Simulation summary

VCrIr6 (P4/mmm) by DFT-LDA → orbital moment of the most magnetic element 0.019 μB, Poisson's ratio (Hill average) 0.227, longitudinal speed of sound in a polycrystal 5.986 km/s, transverse speed of sound in a polycrystal 3.557 km/s, elastic Debye temperature 494.8 K
FeGeAl (I4mm) by GGA-PBEsol → orbital moment of the most magnetic element 0.027 μB
FeNi4Zn2Sn (P4/mmm), cell parameters taken from FeIr4Zn2Sn by r²SCAN (remark: doubtful) → orbital moment of the most magnetic element 0.057 μB
FeCu2Ga (P4/mmm) by r²SCAN (remark: doubtful) → orbital moment of the most magnetic element 0.041 μB
TiOsFeAl (F-43m), (001)-plane biaxial strain: +1.2% by GGA-PBEsol → orbital moment of the most magnetic element 0.078 μB, energy relative to the unstrained cell 3.734 meV/atom, mean in-plane stress, positive in tension 4.077 GPa
FePt2Ga (I4/mmm) by GGA-PBEsol → orbital moment of the most magnetic element 0.021 μB
TiMnRh2 (P4/mmm) by GGA-PBEsol (remark: not the ground state) → orbital moment of the most magnetic element 0.022 μB
MnAgGa2 (P4/mmm) by WC → orbital moment of the most magnetic element 0.026 μB
MnPd2In (I4/mmm) by GGA-PBEsol → orbital moment of the most magnetic element 0.017 μB
TiCo (Pm-3m) by BEEF-vdW → orbital moment of the most magnetic element 0.037 μB
MnPtCu2 (P4/mmm) by GGA-PBEsol → orbital moment of the most magnetic element 0.011 μB
Co3Ga (Pm-3m), biaxially strained by +2% in the (001) plane, cell otherwise fixed by WC → orbital moment of the most magnetic element 0.104 μB
CoPd (R-3m) by GGA-PBEsol → orbital moment of the most magnetic element 0.102 μB
CsCl-type NiMn, biaxially strained by +1% in the (001) plane, cell otherwise fixed by DFT-LDA → orbital moment of the most magnetic element 0.014 μB, energy relative to the unstrained cell 2.463 meV/atom, mean in-plane stress, positive in tension 3.778 GPa
Fe2Co (P-3m1), (0001)-plane biaxial strain: -2.4% by WC → orbital moment of the most magnetic element 0.061 μB
Mn3Al2Sn (Cmmm) by r²SCAN (remark: doubtful) → orbital moment of the most magnetic element 0.013 μB
Fe3Al (Fm-3m), -1% biaxial strain in the (111) plane by r²SCAN (remark: doubtful) → orbital moment of the most magnetic element 0.051 μB, energy relative to the unstrained cell 2.160 meV/atom, mean in-plane stress, positive in tension -3.093 GPa
VCo (Pm-3m) by DFT-LDA → orbital moment of the most magnetic element 0.031 μB
FeCuGa2 (P4/mmm) by GGA-PBEsol → orbital moment of the most magnetic element 0.072 μB
TaTiCoIn (P4mm) by GGA-PBEsol → orbital moment of the most magnetic element 0.035 μB
TiCrIrZn (F-43m), -2% uniaxial strain parallel to [001] by GGA-PBEsol → orbital moment of the most magnetic element 0.041 μB, energy relative to the unstrained cell 2.797 meV/atom, uniaxial stress, positive in tension -3.261 GPa
NiRhPdGa (F-43m) by GGA-PBEsol → orbital moment of the most magnetic element 0.075 μB
Nb2MnFeIr2Al2 (P-4m2) by DFT-LDA → orbital moment of the most magnetic element -0.015 μB, Poisson's ratio (Hill average) 0.328, longitudinal speed of sound in a polycrystal 5.827 km/s, transverse speed of sound in a polycrystal 2.950 km/s, elastic Debye temperature 412.4 K
LaCo (P63/mmc), biaxially strained by +1% in the (0001) plane, cell otherwise fixed by GGA-PBEsol → orbital moment of the most magnetic element 0.029 μB, energy relative to the unstrained cell 1.888 meV/atom, mean in-plane stress, positive in tension 1.592 GPa